First-principles data

- KAuCdS2 (P2/c): DFT (r2SCAN) hole effective mass m_h* harmonically averaged over directions 0.952 m_0
- trigonal AuPdSb2 (P-3m1, No. 164): MS-B86bl (remark: doubtful: it includes the strain energy of another functional's geometry) E_f -0.3 eV/atom